DFT results

free-standing (110) slab of monoclinic (P21/c) Hf0.5Zr0.5O2 with 4 cation layers, clean surfaces, Hf and Zr occupying alternate lattice planes by PBEsol on r²SCAN+rVV10 geometries (remark: not checked against measurements) => specific surface energy (mean of both faces) 1.38 J/m^2, ΔE vs. bulk monoclinic (P21/c) 825.2 meV per cation, ΔE_bulk of the parent phase relative to the m-phase (P21/c) 0.1 meV per cation, size of the vacuum-level shift from one face to the other 0.02 eV
vacuum-separated ZrO2 (101) slab containing 12 cation planes and constructed from the non-centrosymmetric orthorhombic structure (space group Pca2_1), P ∥ c, OH⁻(ads) on the P+ face and H⁺(ads) on the P− face, 1 of each per 37 Å² cell by r²SCAN on r²SCAN+rVV10 geometries (remark: not checked against measurements) => specific surface energy (mean of both faces, relative to the crystal and free H2O at 0 K) 1.20 J/m^2, relative energy (references: bulk monoclinic P21/c and free H2O, 0 K) 281.8 meV per cation, ΔE_bulk of the parent phase relative to the m-phase (P21/c) 50.0 meV per cation
free-standing (110) slab of monoclinic (P21/c) HfO2 with 8 cation layers, peroxide-type oxygen adsorption on both sides, 1 O per side per 38 Å² cell by HSE06 on r²SCAN+rVV10 geometries (remark: not checked against measurements) => specific surface energy (mean of both faces, relative to the crystal and free O2 at 0 K) 1.67 J/m^2, relative energy (references: bulk monoclinic P21/c and free O2, 0 K) 491.9 meV per cation, oxygen adsorption energy E_ads per adatom in the peroxo configuration, with respect to the clean film and O2 (exothermic if negative) 0.366 eV, size of the vacuum-level shift from one face to the other 0.00 eV, ionization energy shift with respect to the bare film (referenced to the bulk band edge, average of both faces) 0.46 eV